Calculated properties

[HSE06] Cs2CaCdAs2 (P-4m2): calculated band gap = 1.45 eV
[HSE06] C20H40CoN4O12 (P-1): calculated band gap = 3.67 eV
[r2SCAN] silver rhodium fluoride AgRhF7 (Pnma): calculated band gap = 0.36 eV
[GW (G₀W₀@r2SCAN)] zinc scandium oxide Zn2Sc2O5 (R3m): calculated band gap = 4.68 eV
[HSE06] beryllium selenide BeSe (P4_2/mnm): calculated band gap = 3.73 eV; vs lab value: BeSe (F-43m): band gap = 4.0 eV
[HSE06] rubidium copper iridium chloride Rb2CuIrCl6 (P-3m1): calculated band gap = 2.55 eV
[HSE06] PbPo (Fm-3m): calculated band gap = 0.65 eV
[HSE06] barium hafnium molybdenum oxide Ba2HfMoO6 (I4/mmm): calculated band gap = 0.92 eV